Calculated properties

Q: What does r²SCAN give for brittle cleavage parallel to the (210) crystallographic plane of Si (elemental silicon) (space group Fd3̄m) (fracture between adjacent planes of atoms initially 0.61 Å apart) (remark: on a k-mesh that may miss the band edges)?
A: The computed bandgap at a rigid opening displacement of 1.4 Å is 0.00 eV, the computed bandgap at a rigid opening displacement of 1.9 Å is 0.00 eV, the computed bandgap at a rigid opening displacement of 2.6 Å is 0.25 eV and the computed bandgap at a rigid opening displacement of 3.6 Å is 0.00 eV.